Simulation summary

At the DFT-r2SCAN level, tetragonal LaVO4 [No. 125] shows a La 5d electron count per atom (filled states) of 1.0, a mean energy of the filled lanthanum 5d states measured from the valence band edge of -2.98 eV, a La 4f electron count per atom (filled states) of 0.2, a mean energy of the filled lanthanum 4f states measured from the valence band edge of -2.04 eV, a V 3d electron count per atom (filled states) of 2.9 and a mean energy of the filled vanadium 3d states measured from the valence band edge of -3.33 eV. According to DFT-r2SCAN, hexagonal ZrRhGe [No. 189] has an ε′(633 nm) of 13 and an imaginary permittivity ε″ at 633 nm of 19. At the r2SCAN+U+rVV10 level, triclinic TlWH2Cl8 [No. 2] shows a CBM effective mass of 2.00 m0. At the DFT-r2SCAN level, tetragonal YGeS [No. 139] shows a plasma frequency of 5.46 eV, a root mean square (RMS) electron velocity on the Fermi surface of 8.78 ×10⁵ m/s, a ρ0 × λ of 17.2 ×10⁻¹⁶ Ω m², a smallest principal plasma frequency of 1.15 eV, an ωp,max of 6.64 eV and a resistivity–mean free path product along the best axis of 11.9 ×10⁻¹⁶ Ω m². According to r2SCAN+U, monoclinic Rb4NaPu3O12 [No. 12] has a Bader volume averaged over Rb sites of 23.0 Å³, a Bader volume averaged over Na sites of 9.0 Å³, a Bader volume averaged over Pu sites of 13.6 Å³ and a Bader volume averaged over O sites of 15.1 Å³. At the DFT-r2SCAN level, TbIr2B2 [Fddd] shows a Bader volume averaged over Tb sites of 16.3 Å³, a Bader volume averaged over Ir sites of 19.8 Å³ and a Bader volume averaged over B sites of 8.5 Å³. At the r2SCAN+rVV10 level, monoclinic Tl3U2PuSe6 [No. 12] shows a Pu 6d electron count per atom (filled states) of 2.0, a Pu 5f electron count per atom (filled states) of 5.4, a mean energy of the filled plutonium 5f states measured from the valence band edge of -1.06 eV, a Se 4p electron count per atom (filled states) of 4.4 and a mean energy of the filled selenium 4p states measured from the valence band edge of -3.39 eV. According to DFT-r2SCAN, orthorhombic CoIr3 [No. 47] has a Bader volume averaged over Co sites of 9.6 Å³ and a Bader volume averaged over Ir sites of 14.8 Å³.